Computed values

Task: estimate the r²SCAN+rVV10 result for schafarzikite (FeSb2O4).
Answer: theoretical least direct gap 0.08 eV